Computed values

Q: What does ωB97X-D3(BJ) give for gaseous YBr2⁻ (singlet, anion of: yttrium dibromide)?
A: The center-to-ligand Y-Br separation is 2.638 angstrom and the Br–Y–Br valence angle is 180 °.